DFT results

Calculations on Sc5RuAl4 (P4/mmm, tetragonal) with HSE06 yield a mean density of states in a window of roughly ±0.2 eV centred on EF of 0.272 states/eV per atom.
With HSE06, we obtain for WSnS4 (Pmmn) a mean density of states in a window of roughly ±0.4 eV centred on EF of 0.217 states/eV per atom.
Calculations on a neutral Al-on-Mg antisite in Mg2IrAl3 (P63/mmc) (36-atom cell) with r²SCAN yield a mean radial shift ⟨Δr⟩ of the defect's first neighbours (negative if inward) of -0.028 Å and a maximum host-atom displacement of 0.125 Å.
With PET-MAD-S 1.6 (machine-learned potential), we obtain for Li2AcBS4 (I-42m) a bulk modulus of 64 GPa.